| compound | system | method | remark | result |
|---|---|---|---|---|
| ZrF₄(100) in the β phase | ligand transfer F* + HCOOH → HCOO* + HF, which hands HCOO to a top Zr atom (originally bonded to 6 F), lateral cell area of 1.54 nm² | RPBE//r²SCAN+rVV10 | r2SCAN+rVV10 missed its lab check on barriers; the saddle may be that of another motion | activation barrier relative to the adsorbed state 1.22 eV; relative energy of the transition state, with the separated reactants as zero 0.69 eV; reverse barrier from the adsorbed products 0.07 eV |
| SiO₂(101) (α-cristobalite, 4.9 single silanols/nm²) | reaction O-AlMe(OiPr)* + H2O → O-AlMe(OH)* + iPrOH (co-reactant's ligand exchange; following O-H* + AlMe2(OiPr) → O-AlMe(OiPr)* + CH4; the grafted Al is bonded to one O and one OH of the surface), periodic cell with a 1.63 nm² cross section | HSE06-D3(BJ)//r²SCAN+rVV10 | r2SCAN+rVV10 missed its lab check on barriers | energy barrier relative to the adsorbed reactants 0.32 eV; energy of the activated complex with the isolated reactants taken as zero -0.65 eV; reverse barrier from the adsorbed products 0.11 eV; overall ΔE‡ including the desorption step (greatest rise from any state to any that follows it) 1.51 eV |
| (11-20)-oriented 4H-SiC with its surface capped by H atoms | reaction SiH4(g) + H* → SiH3* + H2(g) (exchange with a surface group; the molecule's Si atom gives one of its own H atoms to the leaving group, and takes the surface's) at a surface Si atom, periodic cell with a 1.07 nm² cross section | RPBE//r²SCAN+rVV10 | not checked against measurements; the saddle covers only part of the step | energy barrier relative to the adsorbed reactants 2.26 eV; energy of the activated complex with the isolated reactants taken as zero 2.36 eV; reverse barrier from the adsorbed products 1.86 eV; overall ΔE‡ including the desorption step (greatest rise from any state to any that follows it) 2.36 eV |
| hydroxylated anatase TiO₂(001) with 4.7 terminal OH/nm² | reaction O-H* + O-TiF3* → (O)2TiF2* + HF (later ligand exchange; following O-H* + TiF4 → O-TiF3* + HF; the grafted Ti is bonded to one O and one OH of the surface), 1.28 nm² slab cell | HSE06-D3(BJ)//r²SCAN+rVV10 | r2SCAN+rVV10 missed its lab check on barriers | E_a 0.64 eV; reverse barrier from the adsorbed products 0.22 eV; E_a,overall incl. desorption (largest energy increase from any state to a later one) 0.72 eV |
| GaN(0001) with 3 F per 4 outermost Ga atoms | ligand transfer F* + AlCl(CH3)2 → CH3* + AlFCl(CH3), which hands CH3 to a top Ga atom (originally bonded to 3 N and 3 F), lateral cell area of 1.40 nm² | r²SCAN+rVV10 | this method missed its lab check on barriers; a barrierless path may exist; a bond has opened before the start, over an unknown barrier; other bonds change too; the polar slab has an unscreened field | activation barrier relative to the adsorbed state 0.21 eV; E_a,overall (largest rise from any state to a later one, incl. desorption) 3.65 eV |
| (0001) surface of β-Si₃N₄ covered with NH₂ (6.0 nm⁻²) and NH (6.0 nm⁻²) | reaction N-H* + SiH3Cl → N-SiH3* + HCl (first ligand exchange), periodic cell with a 1.50 nm² cross section | RPBE//r²SCAN+rVV10 | r2SCAN+rVV10 missed its lab check on barriers | E_a (largest rise from a local minimum to a saddle point) 0.68 eV; energy of the activated complex with the isolated reactants taken as zero 1.03 eV; reverse barrier from an intermediate 0.24 eV; overall ΔE‡ including the desorption step (greatest rise from any state to any that follows it) 1.03 eV |
| Si(111), with one OH on each top Si atom | etch step (*Si)3Si(OH) + HF(g) + HF(g) → (*Si)3SiF + HF(g) + H2O(g) (HF replacing OH, with a second HF as the proton's relay), 1.15 nm² cell | r²SCAN+rVV10 | this method missed its lab check on barriers; a higher saddle may lie on the way | activation barrier relative to the adsorbed reactants 1.04 eV; transition-state energy minus the sum of the isolated reactant energies -0.66 eV; reverse barrier from the adsorbed products 1.09 eV; effective activation energy E_a,eff (largest rise from any state to any subsequent state, desorption included) 1.44 eV |
| GeSe₂ in the amorphous state | reaction Se-Se + H2 → Se-H + H-Se of one molecule with one Se-Se bond, at the bond with the lowest TS energy found | r²SCAN on r²SCAN+rVV10 geometries | barely checked against measurements; a learned potential made the glass; probably about 0.2 eV too low, to judge by coupled cluster on molecules; a higher saddle may lie on the way | activation barrier ΔE‡ referenced to the molecule's most stable precursor state at the bond 0.99 eV |
| clean GaAs(110) surface | reaction GaCl3(g) → GaCl2* + Cl* (dissociative adsorption; GaCl2 goes to the As atom and Cl to the Ga atom) at two bonded surface atoms (bare Ga and bare As), 1.35 nm² slab cell | r²SCAN+rVV10 | this method missed its lab check on barriers | activation barrier relative to the adsorbed state 0.82 eV; ΔE‡ measured from the infinitely separated reactants -1.45 eV; reverse barrier 0.30 eV |
| Ge(110) with one H on each top Ge atom | etch step Br2(g) → Br (held as an anion, near the surface but with no covalent bond to it) + Br (on the site's own Ge and its neighbour Ge), with the surface's Ge-Ge (the named bond) parted (the first reaction of Br2 near the Ge-Ge chain bond of (*Ge)(*GeH)2GeBr), lateral cell area of 1.36 nm² | HSE06-D3(BJ)//r²SCAN+rVV10 | r2SCAN+rVV10 missed its lab check on barriers; a lower path may exist; another bond may react more easily | activation barrier relative to the adsorbed state 0.90 eV; relative energy of the transition state, with the separated reactants as zero 0.48 eV; reverse barrier 0.25 eV; effective barrier, defined as the largest rise from any state to a later state 0.90 eV |
| (10-10)-oriented AlN with one Al–OH bond per surface Al and one N–H bond per surface N | etch step *Al + *NH2 + HCl(g) → *Al-Cl + NH3(g) (HCl turning NH2 into NH3; once the site has reacted with 1 HCl), periodic slab with a lateral area of 0.93 nm² | RPBE//r²SCAN+rVV10 | not checked against measurements; a barrierless path may exist; includes the relief of any strain from the step before; the path doesn't form the gaseous product; the surface is metastable, as it has a lower form | activation barrier relative to the adsorbed reactants 3.30 eV; transition-state energy minus the sum of the isolated reactant energies 3.29 eV |
| clean tantalum (110) surface | reaction C5H5* + H* → CpH (ligand's removal by adsorbed hydrogen; following CpH → C5H5* + H*), 1.23 nm² slab cell | r²SCAN+rVV10 | not checked against measurements | E_a 1.17 eV; reverse barrier from the adsorbed products 0.15 eV; E_a,overall incl. desorption (largest energy increase from any state to a later one) 4.57 eV |